DFT results

A 2D sheet of alpha-zirconium(II) iodide (4-layer stack) was studied in HSE06+D3, where its theoretical direct gap E$_g$,dir equals 0.798 eV. As measured, bulk ZrI2 (α (β-MoTe2 type), P21/m) has a band gap of 0.1 eV (approximate, electrical).